| crystal | symmetry | case | experiment | method | remark | result |
|---|---|---|---|---|---|---|
| zirconium disulphide (ZrS2) | - | freestanding sheet, +1.5% uniaxial strain along the shortest lattice vector | - | DFT (LDA) | without LO-TO splitting | top zone-centre optical mode 346 1/cm |
| indium monophosphide (InP) | - | +0.75% uniaxial deformation along [110] | unstrained InP (F-43m): hole mass = 0.56 m_e (300 K) | DFT-r2SCAN | - | hole conductivity effective mass (directional harmonic mean) 0.164 m0; ΔE vs. the undeformed cell 0.404 meV atom⁻¹; tension-positive uniaxial stress 0.686 GPa |
| CsCl-type lithium auride | - | biaxial ε_∥ = +2%, (111) plane | - | DFT-PBEsol | - | mean density of states in a window of roughly ±0.2 eV centred on E_F 0.238 states/eV per atom; ⟨v_F⟩ 11.14 10⁵ m/s; ΔE vs. the undeformed cell 5.351 meV atom⁻¹; avg. in-plane stress (+ = tension) 2.837 GPa |
| CdSc2O4 | I-4, No. 82 | at p = 4 GPa | - | DFT-PBEsol | doubtful | hole conductivity effective mass (directional harmonic mean) 3.150 m0 |